Calculated properties

1. am-InGaZnO4, In atom (bonded to 5 O; to 4 O without the defect; 2.20 Å from the defect) at an O vacancy (charge +2; the missing O was bonded to 3 In and 1 Zn; nearest metals In at 2.2 Å, In at 2.4 Å, Zn at 2.5 Å, In at 2.5 Å and Zn at 3.1 Å): r2SCAN (remark: not checked against measurements; a learned potential made the glass; without the cell's charged background, about 0.2 eV higher per unit of positive charge; with the core hole its sign may differ) ΔEB(In 1s, initial state) with respect to the pristine-film In average 0.43 eV, In 1s binding energy shift without final-state effects, relative to the same atom in the absence of the defect 0.50 eV
2. an O vacancy near the interface of SiO2 on Si(110), 0.2 Å into the amorphous SiO2 from interface 1, at a site bonded to 2 Si, Fermi level at the VBM of Si, against O2 molecules: r2SCAN (remark: one site in one model; not checked against measurements) E_form(q = +1) 6.33 eV, E_form(q = 0) 4.58 eV
3. hexagonal ZnO (P63mc) with Mo substituting for 2.78% of the Zn atoms (1.2×10²¹ cm⁻³), neutral dopant in a 3m configuration, repeated periodically, cell clamped at the dopant-free r2SCAN lattice, SO coupling ignored: r2SCAN (remark: not checked against measurements) root-mean-square matrix element for electron scattering by dopants, multiplied by the cell volume, at wavevector transfer 0.60 Å⁻¹ and 1.05 eV from the band edge 16 eV Å³
4. CoCp(CO)2 adsorbed on bare rutile SnO2(110), molecularly adsorbed at 0.78 per nm²: r2SCAN+rVV10 (remark: not checked against measurements; depends on the slab's thickness) adsorption energy (negative if bound) -1.80 eV
5. reaction Rh(Me-amd)(CO)2* → Rh(Me-amd)(CO)* + CO* on Si-terminated MnP-type RhSi(011) (axes b < a < c), Me-amd: N,N'-dimethylacetamidinate: rev-vdW-DF2 (remark: this method missed its lab check; the saddle has no imaginary mode on a rigid slab) Ea from the adsorbed reactant 0.77 eV, ETS relative to the gas-phase reactant -2.85 eV
6. gas-phase reaction Co(acnac)2 → Co(acnac) + acnac, acnac: 4-methylamino-3-penten-2-onato: a collision-limit estimate on ωB97M(2)//PBE0-D3(BJ) (remark: not checked against measurements; a ground state's spin is unsure) common logarithm of an upper bound on the high-pressure-limit rate constant in s⁻¹ at 200 °C -24.9, common logarithm of an upper bound on the high-pressure-limit rate constant in s⁻¹ at 300 °C -16.9, common logarithm of an upper bound on the high-pressure-limit rate constant in s⁻¹ at 400 °C -11.3
7. a-InGaZnO (In:Ga:Zn = 3:2:1), Ga atom (bonded to 4 O; 3.84 Å from the defect) at an O vacancy (charge +2; the missing O was bonded to 4 In; nearest metals In at 2.4 Å, In at 2.6 Å, In at 2.6 Å, In at 2.7 Å and Ga at 3.8 Å): HSE06 on r2SCAN geometries (remark: such values missed their lab check; a learned potential made the glass) ⁷¹Ga quadrupole coupling constant (C_Q) -14.2 MHz
8. the gas-phase ion-pair formation e⁻ + Ta(NtBu)Br → TaBr⁻ + NtBu⁺ (rearranged) + e⁻: r2SCAN-D4//ωB97X-D3(BJ) (remark: not checked against measurements; a ground state's spin is unsure) thermodynamic threshold (T = 0 K) 10.67 eV
9. a-InGaZnO (In:Ga:Zn = 1:3:2), Ga atom (bonded to 4 O at 1.84 to 1.88 Å), pristine, quenched model 7: HSE06 on r2SCAN geometries (remark: such values missed their lab check; a learned potential made the glass) ⁷¹Ga quadrupole coupling constant (C_Q) -17.5 MHz
10. one added water molecule (whole or as two hydroxyls) in amorphous In-Ga oxide (In:Ga = 2:1), at a site beside a void where it rests at charge 0 as two hydroxyls, with O bonded to Ga at 1.86 Å, In at 2.16 Å, and O bonded to Ga at 1.87 Å, In at 2.17 Å, Fermi level at the conduction band minimum, against water vapour: r2SCAN (remark: a learned potential made the glass; not checked against measurements, and a related check on crystals missed; without dispersion; one site in one model) E_form, charge state 0 -0.89 eV
11. W native oxide, modeled as a-WO3 with 4.1 OH/nm², reaction C3H9Si* + H2 → C3H10Si + H* at a full inhibitor layer of (dimethylamino)trimethylsilane (bound by SiMe3(NMe2) + H* → SiC3H9* + C2H7N; 2.7 per nm²), slab cell with a surface area of 1.46 nm²: HSE06-D3(BJ)//r2SCAN+rVV10 (remark: r2SCAN+rVV10 missed its lab check on layers' densities and losses; a higher saddle may lie on the way; one patch of a glass that a learned potential made) activation barrier relative to the adsorbed state 2.31 eV, transition-state energy relative to the separated reactants 2.21 eV
12. reaction Ti(CH3CH(CH3)OH)(CH3CH(CH3)O)2(NH)* → Ti(CH3CH(CH3)O)2(NH)* + CH3CH(CH3)OH* on N/Ti-terminated TiN(100): harmonic transition-state theory on r2SCAN+rVV10//rev-vdW-DF2 (remark: the same calculation in rev-vdW-DF2 missed its lab check on barriers) base-10 logarithm of the forward reaction rate constant in s⁻¹ at 200 °C 7.1, base-10 logarithm of the forward reaction rate constant in s⁻¹ at 300 °C 8.2, base-10 logarithm of the forward reaction rate constant in s⁻¹ at 400 °C 8.9, common logarithm of the rate constant of the back reaction in s⁻¹ per site, at 300 °C and unit coverages 11.0